Calculated properties

When F6KTiTl [P3m1, trigonal] is calculated with HSEsol (remark: doubtful: it includes the strain energy of another functional's geometry), the alloy formation enthalpy from the P-3m1 parent compounds K2TiF6 and Tl2TiF6 is 5.095 meV/atom.